DFT results

Q: What does PBEsol ΔSCF on r²SCAN+rVV10 geometries give for a Hf atom (in Br3Hf; bonded to 3 Br, and to 3 O of the surface) of reacted HfBr4 (split into Br3Hf (on Hf and O) and Br (on Hf)) on hydroxyl-covered monoclinic HfO2(-111) with OH densities of 2.3 nm⁻² (terminal) and 2.3 nm⁻² (bridging) (0.76 nm⁻² coverage) (remark: its lab check passed, but had no case like this; other products may be lower; less sure for a transition metal in a compound)?
A: The core-level Hf 4f7/2 binding-energy shift (relative to the substrate's own line) is 0.78 eV.

Task: estimate the HSE06 ΔSCF on r²SCAN+rVV10 geometries result for a Hf atom (in Cl2H2HfN; bonded to N and 2 Cl, and to 4 N of the surface) of the adsorbed product of the step N-HfCl3* + NH3 → N-HfCl2(NH2)* + HCl (earlier: HfCl4 binds at N-H and loses Cl as HCl) on β-Si3N4(0001) slab terminated by 6.0 NH2 and 6.0 NH per square nanometer of surface (0.67 nm⁻² coverage) (remark: not checked against measurements; the product may have lower forms; less sure for a transition metal in a compound).
Answer: core-level Hf 4f7/2 binding-energy shift (relative to Hf bonded to 4 Cl in gaseous HfCl4) -4.38 eV

Q: What does RPBE ΔSCF on r²SCAN+rVV10 geometries give for a Hf atom (in C6H18HfN3; bonded to 3 N, and to O and 2 Ru of the surface) of the adsorbed product of the step Hf(NMe2)4 → Hf(NMe2)3* + NMe2* on Ru(0001), with a quarter layer of O in hcp hollows (2×2) (coverage 0.99 per nm²) (remark: not checked against measurements; the product may have lower forms; less sure for a transition metal in a compound)?
A: The core-level Hf 4f7/2 binding-energy shift (relative to Hf bonded to 4 N in gaseous Hf(NMe2)4, after adding the adsorbate-free surface's work function) is 0.01 eV.

Q: What does r²SCAN ΔSCF on r²SCAN+rVV10 geometries give for a Hf atom (in H5HfO3Si; bonded to 3 O, and to 2 O of the surface) of the adsorbed product of the step Hf-O-H* + SiH3(NiPr2) → Hf-O-SiH3* + HNiPr2 (earlier: HfCl4 binds at O-H and loses Cl as HCl, then H2O replaces the grafted group's Cl with OH, releasing HCl (three times)) on low-cristobalite SiO2 (101) facet terminated by single silanols at 4.9/nm² (0.61 nm⁻² coverage) (remark: not checked against measurements; the product may have lower forms; less sure for a transition metal in a compound)?
A: The core-level Hf 4f7/2 binding-energy shift (relative to Hf bonded to 4 Cl in gaseous HfCl4) is -1.49 eV, the initial-state part of the Hf 4f7/2 shift (relative to Hf bonded to 4 Cl in gaseous HfCl4) is -1.26 eV and the final-state (screening) part of the Hf 4f7/2 shift (relative to Hf bonded to 4 Cl in gaseous HfCl4) is -0.23 eV.

Q: What does PBEsol ΔSCF on r²SCAN+rVV10 geometries give for a Hf atom (in Br3Hf; bonded to 3 Br, and to 3 O of the surface) of the adsorbed product of the step O-H* + HfBr4 → O-HfBr3* + HBr on hydroxylated α-Al2O3(0001) (15.3 bridging OH/nm²) (0.73 nm⁻² coverage) (remark: not checked against measurements; the product may have lower forms; less sure for a transition metal in a compound)?
A: The core-level Hf 4f7/2 binding-energy shift (relative to Hf bonded to 4 Br in gaseous HfBr4) is -2.88 eV.

Q: What does PBEsol ΔSCF on r²SCAN+rVV10 geometries give for a Hf atom (bonded to 4 Cl, and to 2 As and Ga of the surface) of intact adsorbed HfCl4 on bare GaAs(110) surface (0.74 nm⁻² coverage) (remark: not checked against measurements; less sure, as electrons probably drifted into a level that the hole pulls down; less sure for a transition metal in a compound)?
A: The core-level Hf 4f7/2 binding-energy shift (relative to Hf bonded to 4 Cl in gaseous HfCl4) is -2.17 eV.